Computed values

formula & symmetry & functional & remark & E$_{mix}$ (ref. VF$_{3}$ and ScF$_{3}$, both Pm-3m) [meV/atom] \\
\hline
cubic F6 Sc1 V1 & Fm-3m & DFT-PBEsol & doubtful: the cell and its end members may not have kept one structure & 20.26 \\